Simulation summary

1. tetragonal SrCuSeF (#129), (1 0 0) face, 4.0 Å film: HSE06 ionization energy 4.49 eV
2. monoclinic ordered Cd0.5Zn0.5Se0.5Te0.5 (#9), (0 1 0) face, 12.9 Å film: HISS ionization energy 6.25 eV
3. trigonal cesium cadmium bismuth bromide (CsCdBiBr6) (#149), (11-20) face, 10.9 Å film: HSE06 ionization energy 7.42 eV
4. lithium oxide (Li2O), film with its surfaces parallel to the (311) planes, about 14 Å thick, with Cu for the outermost Li: HSE06 ionization energy 4.06 eV
5. ordered W0.5Mo0.5Te0.5SSe0.5, isolated sheet: TPSS (remark: doubtful) ionization energy 5.96 eV
6. monoclinic GaAlS2Se (#8), (0 1 0) face, 9.3 Å film: HISS (remark: doubtful: the cells may differ in a second way, such as a distortion that only some of them made, so their differences needn't come from the stated change) ionization energy 7.22 eV
7. monoclinic Cs2Zn2STe2 (#12), (1 1 0) face, 12.4 Å film: r2SCAN ionization energy 3.88 eV
8. trigonal ordered Rb0.5Na0.5PbAs (#156), (11-20) face, 10.7 Å film: HSE06 ionization energy 3.64 eV
9. monoclinic ordered Mg0.2Cd0.8Se0.4Te0.6 (#8), (0 1 0) face, 4.5 Å film: PBEsol ionization energy 5.64 eV
10. monoclinic ordered In0.25Al0.75Sb (#8), (0 1 0) face, 8.9 Å film: LDA ionization energy 4.89 eV
11. monoclinic ordered Mg0.5Cd0.5S (#8), (0 1 0) face, 4.1 Å film: PBEsol ionization energy 6.38 eV
12. monoclinic ordered PtSe1.5Te0.5 (#6), isolated sheet, 2 layers: r2SCAN+D3(BJ) (remark: doubtful) ionization energy 4.45 eV
13. TlIO4 (I41/a), (001) surface, 12.6 Å film: PBEsol ionization energy 7.23 eV
14. hexagonal potassium zinc antimonide (KZnSb) (#187), (11-20) face, 11.2 Å film: optPBE-vdW ionization energy 3.81 eV
15. Ga5NPAs3 (Imm2), (010) surface, 7.6 Å film: r2SCAN ionization energy 4.99 eV
16. YZnPS, Se substitutional on S in a sheet, 1 in 8: HSE06 (remark: doubtful) ionization energy 6.75 eV
17. rhombohedral RbAlSbH (#160), (11-20) face, 4.4 Å film: LDA ionization energy 3.89 eV
18. monoclinic Ge2PtS2Te2 (#12), isolated sheet, 1 layer: rVV10 ionization energy 5.99 eV
19. orthorhombic cesium aluminum hydride (CsAlH2) (#63), (1 0 0) face, 11.9 Å film: vdW-DF3-opt2 ionization energy 2.41 eV
20. BaMgAsH (P3m1), (11-20) surface, 9.0 Å film: r2SCAN+D3(BJ) ionization energy 4.28 eV
21. InGaSe2 (P3m1), sheet, 1 layer: PBEsol+D3 (remark: doubtful) ionization energy 5.82 eV
22. BaCaZnBi2 (Cmc21), (100) surface, 7.1 Å film: vdW-DF3-opt1 ionization energy 3.73 eV
23. MoTe2, sheet: LDA ionization energy 5.21 eV
24. ordered Hf0.25Zr0.75S2, Te substitutional on S (next to 3 Zr) in a sheet, 1 in 24: N12-SX ionization energy 6.70 eV